Calculated properties

We ran DFT (PBE) on BaMg2FeTe4Br [I4/mcm] and found that its formation energy is -0.72 eV/atom.
We ran r2SCAN meta-GGA on SrHgCdF6 [P-6] and found that its formation energy is -2.76 eV/atom.
We ran r2SCAN meta-GGA on NdMn2Ge2 [I4/mmm] and found that its formation energy is -0.62 eV/atom.
When NiTa4Te4 [P4/m] is calculated with r2SCAN+rVV10, the formation energy is -0.37 eV/atom.
When Np2AsPo [R-3m] is calculated with DFT (PBE), the formation energy is -0.48 eV/atom.
When ScVNi2Sn2 [P-4m2] is calculated with DFT (PBE), the formation energy is -0.41 eV/atom.
When Be2Al2O5 [C2/m] is calculated with DFT (PBE), the formation energy is -2.84 eV/atom.
When Ba2MgTeO6 [Fm-3m] is calculated with r2SCAN+D3, the formation energy is -2.61 eV/atom.
When TiMnB4 [P6/mmm] is calculated with r2SCAN meta-GGA, the formation energy is -0.72 eV/atom.
We ran HSEsol on CsPb2InSe6 [P1] and found that its formation energy is -0.50 eV/atom.
We ran r2SCAN meta-GGA on ThCoC [P42/mmc] and found that its formation energy is -0.31 eV/atom.
When Li2HfI6 [P-31m] is calculated with r2SCAN+rVV10, the formation energy is -1.14 eV/atom.
When RbTaF6 (rubidium hexafluorotantalate(V)) [Fm-3m] is calculated with DFT (PBE), the formation energy is -3.29 eV/atom.
When La6Mg2As7 [R-3] is calculated with r2SCAN meta-GGA, the formation energy is -1.52 eV/atom.
When TiZnGa2 [P4/mmm] is calculated with r2SCAN meta-GGA, the formation energy is -0.41 eV/atom.
We ran vdW-DF3-opt2 on TlOBr [R-3m] and found that its formation energy is -0.62 eV/atom.